Computed values

Compound	Symmetry	System	Functional	Remark	Result
HfNi2Si2	#139	-	r2SCAN + Boltzmann transport	this method missed its lab check	phonon-limited resistivity at 673 K (along a) 37.3 μΩ cm; phonon-limited resistivity at 673 K (along c) 20.1 μΩ cm; phonon-limited resistivity at 673 K (averaged over directions) 29.0 μΩ cm
gas-phase dissociation GaF3(SMe2)⁺ (in loosely held pieces) → GaF3⁺ + Me2S	-	-	ωB97M-V//ωB97X-D3(BJ)	not checked against measurements	dissociation energy at 0 K 5.59 eV
amorphous In-Ga-Zn oxide (In:Ga:Zn = 1:3:2)	-	O atom (bonded to 2 Ga and 1 Zn; 3.67 Å from the defect) at an O vacancy holding one H (charge +1; as H on metal; the missing O was bonded to 3 Ga and 1 Zn; nearest metals Ga at 1.8 Å, Ga at 2.2 Å, Ga at 2.3 Å, Zn at 2.3 Å and Ga at 2.9 Å)	r2SCAN	such values missed their lab check; a learned potential made the glass	quadrupole coupling C_Q of ¹⁷O 5.51 MHz; field-gradient asymmetry η 0.62
amorphous InGaZnO4 (a-InGaZnO4)	-	O atom (bonded to 2 In, 1 Ga and 1 Zn at 1.84 to 2.27 Å), defect-free, quenched sample 4	r2SCAN	such values missed their lab check; a learned potential made the glass	quadrupole coupling C_Q of ¹⁷O -2.86 MHz; field-gradient asymmetry η 0.26